[HSE06 with spin-orbit coupling] kesterite Ag2ZnGeS4 (I-4, No. 82): signed inversion gap at the HSE06 level (positive if normal, negative if inverted) = 2.13 eV, E_g (HSE06+SOC) = 2.13 eV, HSE06 topological band gap = 0.00 eV
[HSE06 with spin-orbit coupling] PbSb2Te4 (R-3m, No. 166): signed inversion gap at the HSE06 level (positive if normal, negative if inverted) = -0.17 eV, E_g (HSE06+SOC) = 0.16 eV, HSE06 topological band gap = 0.16 eV
[HSE06 with spin-orbit coupling] BaSe3 (P-421m, No. 113): signed inversion gap at the HSE06 level (positive if normal, negative if inverted) = 1.99 eV, E_g (HSE06+SOC) = 1.81 eV, HSE06 topological band gap = 0.00 eV
[HSE06 with spin-orbit coupling] LaAuSb2 (P4/nmm, No. 129): signed inversion gap at the HSE06 level (positive if normal, negative if inverted) = -2.35 eV, E_g (HSE06+SOC) = 0.00 eV
[HSE06 with spin-orbit coupling] GeAsTe (C2/m): signed inversion gap at the HSE06 level (positive if normal, negative if inverted) = -0.67 eV, E_g (HSE06+SOC) = 0.00 eV, HSE06 topological band gap = 0.00 eV